Calculated properties

G0W0@ωB97X-D3(BJ)//ωB97X-D3(BJ) gives gaseous Ti(NEt2) (name: (diethylamido)titanium) (remark: not checked against measurements; a ground state's spin is unsure) an electron binding energy of occupied level 19, numbered downward from the highest with degenerate levels taken together of 39.5 eV. G0W0@ωB97X-D3(BJ)//ωB97X-D3(BJ) predicts that gaseous ZrF2(NMe2) (name: (dimethylamido)difluorozirconium) (remark: not checked against measurements) has an electron binding energy of occupied level 19, numbered downward from the highest with degenerate levels taken together of 37.6 eV and an electron binding energy of occupied level 20, numbered downward from the highest with degenerate levels taken together of 38.8 eV.